{"compound": "the gas-phase dissociation GeClBr2⁻ → GeClBr + Br⁻", "method": "ωB97M-V//ωB97X-D3(BJ)", "remark": "not checked against measurements", "dissociation energy at 0 K [eV]": 1.96}
{"compound": "fragmentation pathway [GeHF]⁺ → GeH + [F]⁺ (gas phase)", "method": "ωB97M-V//ωB97X-D3(BJ)", "remark": "not checked against measurements", "dissociation energy at 0 K [eV]": 12.97}
{"compound": "gas-phase dissociation NHtBu⁺ (rearranged) → NtBu⁺ (rearranged) + H", "system": "parent molecule: tert-butylaminyl radical", "method": "ωB97M-V//ωB97X-D3(BJ)", "remark": "not checked against measurements", "dissociation energy at 0 K [eV]": 4.73}
{"compound": "gas-phase dissociation GeMe3(OiPr)⁺ → GeMe2(OiPr)⁺ + CH3", "method": "ωB97M-V//ωB97X-D3(BJ)", "remark": "not checked against measurements", "dissociation energy at 0 K [eV]": 0.90}
{"compound": "Br⁻ + SnI3 dissociation channel of isolated SnBrI3⁻", "method": "ωB97M-V//ωB97X-D3(BJ)", "remark": "not checked against measurements", "dissociation energy at 0 K [eV]": 2.30}
{"compound": "reaction GaCl(NH3)⁺(g) → GaCl(g) + NH3⁺(g)", "method": "ωB97M-V//ωB97X-D3(BJ)", "remark": "not checked against measurements", "dissociation energy at 0 K [eV]": 2.35}
{"compound": "reaction RuH(CO)2⁺(g) → RuH(CO)(g) + CO⁺(g)", "method": "ωB97M-V//ωB97X-D3(BJ)", "remark": "not checked against measurements", "dissociation energy at 0 K [eV]": 8.41}
{"compound": "breakup of the free negative ion SiF2(SH)⁻ into SiF(SH)⁻ and F fragments", "method": "ωB97M-V//ωB97X-D3(BJ)", "remark": "not checked against measurements", "dissociation energy at 0 K [eV]": 6.41}
{"compound": "the gas-phase dissociation FeCpH(CO)2⁻ → FeCpH(CO)⁻ + CO", "method": "ωB97M-V//ωB97X-D3(BJ)", "remark": "not checked against measurements; the double hybrid and the other functionals disagree", "dissociation energy at 0 K [eV]": 0.62}
{"compound": "In(PH3)⁺ formation from gaseous InCl(PH3)⁺ by neutral loss of Cl", "method": "ωB97M-V//ωB97X-D3(BJ)", "remark": "not checked against measurements", "dissociation energy at 0 K [eV]": 1.40}
{"compound": "gas-phase dissociation SiF3(OtBu)⁻ (in loosely held pieces) → SiF3 + OtBu⁻", "method": "ωB97M-V//ωB97X-D3(BJ)", "remark": "not checked against measurements", "dissociation energy at 0 K [eV]": 3.92}
{"compound": "gas-phase dissociation hmds⁻ → (CH3)2SiNSi(CH3)3⁻ + CH3", "system": "parent molecule: bis(trimethylsilyl)aminyl radical", "method": "ωB97M-V//ωB97X-D3(BJ)", "remark": "not checked against measurements", "dissociation energy at 0 K [eV]": 3.80}